| Compound | Symmetry | Case | Functional | Remark | Result |
|---|---|---|---|---|---|
| zinc-blende BP | - | sodium dopant on a boron site, 1E20 defects/cm3, defect charge +1 e, 1 unpaired e⁻, Na relaxed away from the ideal site, free-carrier scattering not included | r2SCAN + T-matrix and Boltzmann transport | this method missed its lab check on dopants that give free carriers; leaves out scattering by the defect's spin or reorientation; rough, as its spin state depends on the k-points; rough, as an atom is too loosely held to be harmonic; its structure depends on the supercell's size | 200 K lattice thermal conductivity 156 W/m-K; 400 K lattice thermal conductivity 103 W/m-K; 600 K lattice thermal conductivity 79.9 W/m-K |
| a shorted capacitor of wurtzite Al0.67Sc0.33N (0001) between Mo(110) electrodes | - | 8 cation planes thick, ordered alloy with zigzag chains of the rarer cation, bcc Mo strained to fit the film, abrupt single-domain model, with Al in place of all the outermost cations at its top interface | r2SCAN+rVV10 | not checked against measurements; such voltages were far off in lab checks, mostly with the wrong sign | V_bi at D = 0 (top electron barrier minus bottom) -0.02 V |
| polar orthorhombic (Pca21) ZrO2 with Ho on 6.25% of the cation sites and compensating vacancies on 1.56% of the O sites | - | stress-free, one quasi-random Zr30Ho2O63 cell, uniform polarization reversal with the polar and spacer layers swapping roles | r2SCAN | the same calculation in r2SCAN+rVV10 missed its lab check; real films switch at far lower fields | forward intrinsic coercive field (maximum-slope estimate from the switching path) 7.5 MV/cm; E_c (intrinsic, max. path slope, backward) 5.8 MV/cm |
| a-In-Ga-O (cation ratio In:Ga = 1:1) | - | Ga atom (bonded to 6 O; 3.08 Å from the defect) at interstitial H (charge -1; as a hydroxyl; nearest metals Ga at 2.5 Å, In at 2.5 Å, In at 2.7 Å, In at 2.7 Å and In at 2.8 Å) | r2SCAN | such values missed their lab check; a learned potential made the glass; it may ionize in a larger cell; metals trap two of the electrons, and in HSE06 such forms are almost never as stable as charge +1; includes a lasting rearrangement of the glass | C_Q(⁷¹Ga) -12.6 MHz; EFG tensor asymmetry 0.43 |
| gas-phase dissociative ionization e⁻ + Sn(iPr)(NMe2) → Sn(iPr) + NMe2⁺ (rearranged) + 2 e⁻ | - | - | PBE0-D3(BJ)//ωB97X-D3(BJ) | not checked against measurements | thermodynamic threshold (T = 0 K) 8.50 eV |
| a single Cr adatom at a close-packed step of Ni(100) | - | - | r2SCAN+rVV10 | this method missed its lab check on barriers | migration barrier on the upper terrace, by hopping 0.390 eV; diffusion barrier for hopping along the lower step edge 0.249 eV; barrier for adatom descent by rolling over the step edge, from the upper-edge site 0.861 eV; Schwoebel barrier for hopping over the step edge (descent saddle less terrace saddle) 0.547 eV; step-down diffusion barrier via atomic exchange, relative to the upper-edge site 0.944 eV; Schwoebel barrier for exchange at the step edge (descent saddle less terrace saddle) 0.630 eV |
| alpha-BeO | - | diffusion of oxygen-site nitrogen via oxygen vacancies, path: the lowest for long-range travel within one plane, charge -1 | r2SCAN | a rival form or path lies close; not checked against measurements | diffusion barrier at -1.5% volume change under isotropic (hydrostatic) strain 5.030 eV; diffusion barrier at +1.5% volume change under isotropic (hydrostatic) strain 4.838 eV; migration energy at -2% biaxial strain in the (001) plane 5.214 eV; migration energy at +2% biaxial strain in the (001) plane 4.660 eV; migration energy at -1% strain under uniaxial stress along [100], most favorable orientation 4.929 eV; migration energy at +1% strain under uniaxial stress along [100], most favorable orientation 4.847 eV |
| cyclo[CH(SiCl2)CHCHCHCH](ads) → C5H5(ads) + SiCl2(ads) over Si/Ti-terminated Ti5Si3 (0001) | - | - | harmonic transition-state theory on rev-vdW-DF2 | this method missed its lab check on barriers; the program warned about an electronic state; the saddle has no imaginary mode on a rigid slab; the barrier may be too low, as DFT didn't follow the whole path | log10 of the forward rate constant in s⁻¹ at 200 °C 11.4; log10 of the forward rate constant in s⁻¹ at 300 °C 11.6; log10 of the forward rate constant in s⁻¹ at 400 °C 11.8; lg(k_rev/s⁻¹) at 300 °C, site-normalised, unit coverages 1.4 |
| an O vacancy with added S near the interface of amorphous HfO2 on amorphous SiO2 | - | 0.3 Å into the amorphous HfO2 from interface 1 | HSE06 | one site in one model; a metastable level; the passivant doesn't stay bonded at the defect; includes a wider rearrangement of the stack; an unsure charge correction; this method missed its lab check | thermodynamic transition level ε(+6/+5) relative to the valence band maximum of amorphous HfO2 3.35 eV; thermodynamic transition level ε(+5/+4) relative to the valence band maximum of amorphous HfO2 1.55 eV |
| gaseous BH2(OiPr) | - | name: isopropoxyborane | binary-encounter-Bethe (BEB) theory on G0W0 levels//ωB97X-D3(BJ) | this method missed its lab check | maximum total electron-impact ionization cross section 12.6 Å² |
| glassy AlOF | - | ligand transfer F* + BBr3 → Br* + BFBr2, which hands Br to a top Al atom (originally bonded to 4 F and 2 O), periodic surface cell, 1.39 nm² in area | r2SCAN+rVV10 | not checked against measurements; includes a rearrangement after desorption; one site of one small amorphous model; the starting site has a lower form | desorption energy of the volatile product -0.31 eV |
| pristine anatase TiO2(101) | - | surface O atom (bonded to O and 2 Ti; 1.8 Å below the adsorbate-free surface's top heavy atom; one of 2 alike) beside reacted XeF2 (split into Xe (with no bond to the surface) and 2 × F (on Ti)), at a coverage of 0.86/nm² | r2SCAN ΔSCF on r2SCAN+rVV10 geometries | its lab check passed, but had no case like this; other products may be lower; less sure, as electrons probably drifted into a level that the hole pulls down | O 1s BE (vs. E_vac of the adsorbate-free surface, one-point calibration to experiment) 537.92 eV; O 1s relative binding energy (substrate line set to zero) 2.34 eV; final-state contribution to the O 1s core-level shift relative to the substrate peak 0.66 eV |
| a-Ga-Zn-O (cation ratio Ga:Zn = 5:1) | - | Ga atom (bonded to 5 O at 1.90 to 1.95 Å), pristine, quenched model 5 | r2SCAN | such values missed their lab check; a learned potential made the glass | C_Q(⁷¹Ga) 17.8 MHz; EFG tensor asymmetry 0.57 |
| bixbyite In2O3 | - | iridium dopant on an indium site, charge +1, spin 1/2, on the In site with 6 O at a mean 2.18 Å, about Ci symmetry, nucleus: In with 6 O at 2.11 to 2.22 Å, 3.83 Å from the atom with the most spin, mean of 4 alike | HSE06 | - | ¹¹⁵In nuclear quadrupole coupling constant -136 MHz; asymmetry parameter of the electric-field-gradient (EFG) tensor 0.38; local spin population from Voronoi analysis 0.001 electrons |
| ferroelectric o-phase (Pca21) ZrO2 (001) layer between two grounded W (110) contacts | - | 8 cation planes thick, bcc W strained to fit the film, abrupt single-domain model, polarization counted from cubic fluorite, with 1 O removed for each outermost cation at its top interface, polarized away from the top interface | r2SCAN+rVV10 | not checked against measurements; includes any change in the interface's reconstruction | uncorrected oxygen removal energy at the stoichiometric interface with respect to O2 at 0 K 4.47 eV per O removed |
| reaction CHC* + O* → C2* + OH* on the Ir(100) surface | - | - | non-spin-polarized r2SCAN+rVV10//rev-vdW-DF2 | the same calculation in rev-vdW-DF2 missed its lab check; these minima needn't be the lowest | E_a (forward, from the last local minimum before the TS) 1.261 eV; reverse activation barrier from the local minimum immediately after the transition state 0.628 eV |
| zinc-blende CdTe | F-43m | palladium dopant on a cadmium site, spin state with total moment 3 μB for defect charge +1 and 2 μB for defect charge 0 | HSE06 | such energies were too low in their lab check | vertical emission energy for recombination of a conduction band electron with the defect in charge state +1 1.15 eV; vertical valence-band-to-defect transition energy, initial charge +1 0.36 eV |
| zircon-type ZrSiO4 | - | hydrogen–hydrogen defect pair (H_i–H_i), charge -1, spin 1/2, about C1 symmetry, nucleus: O with 1 Si at 1.61 Å and 2 Zr at 2.22 to 2.23 Å, 2.23 Å from the atom with the most spin | DD-PBE0 on HSE06 geometries | this charge is never the stable one | isotropic hyperfine parameter a for ¹⁷O 5.18 MHz; ¹⁷O anisotropic hfi parameter (A∥ − a)/2 -0.90 MHz; local spin population from Voronoi analysis 0.022 electrons |
| Ge-I | - | substitutional tantalum impurity, at the measured lattice, charge -1, spin 1, about Td symmetry, nucleus: Ge with 4 Ge at 2.44 to 2.45 Å, 6.19 Å from the atom with the most spin, mean of 12 alike | DD-PBE0 on HSE06 geometries | - | local spin population from Voronoi analysis 0.005 electrons |
| the reaction H2* → 2 H* on Si-terminated TaSi2(10-12) precovered with 5.2 Cl per nm² | - | 1.53 nm² cell | r2SCAN+rVV10//rev-vdW-DF2 | the same calculation in rev-vdW-DF2 missed its lab check on clean surfaces' barriers; the clean surface's value is doubtful; it binds differently on the clean surface | E_TS(covered) − E_TS(clean), both relative to the gas phase -0.39 eV |
| diamond cubic Si | - | interstitial carbon, spin state with total moment 1 μB for defect charge +1 and 0 μB for defect charge 0 | r2SCAN | such barriers missed their lab check, and real ones can be far lower | classical electron capture barrier at charge +1 from the configuration coordinate diagram 1.01 eV; Marcus-theory energy barrier to electron capture, initial charge +1 0.95 eV; Marcus barrier height for hole trapping at the defect with charge 0 0.01 eV |
| N2 on the (0001) surface of ruthenium precovered with 4.9 C2H5 species per nm² | - | slab area 1.02 × 10⁻¹⁴ cm² per cell | rev-vdW-DF2 | this method missed its lab check on clean surfaces; the layer has a lower arrangement that the search missed; the search may have missed a lower arrangement of the layer | adsorption energy E_ads (negative = bound) -0.78 eV; weakening of adsorption relative to the clean surface (positive if weaker) -0.04 eV |
| bulk CrF3 | R-3c | etch reaction CrF3(s) + 3 CH4(g) → Cr(CH3)3(g) + 3 HF(g) | rev-vdW-DF2//r2SCAN+rVV10 | only r2SCAN+rVV10 has a lab check's verdict | net reaction energy per atom removed 7.64 eV |
| interstitial hydrogen close to the interface of a HfO2/SiO2 bilayer on (001)-oriented Si0.75Ge0.25 biaxially strained to the Si lattice constant | - | 0.3 Å into the amorphous SiO2 from interface 4, the lower (001) face of Si0.75Ge0.25 against SiO2, bonded to 1 O at charge +1, bonded to 1 Si at charge -1 | TASK | one site in one model; its rebonding leaves an atom further out short of a bond; not converged with the cell's size; its depth differs with its charge; the same calculation in HSE06 missed its lab check | defect effective U parameter centered on charge state 0 -1.73 eV |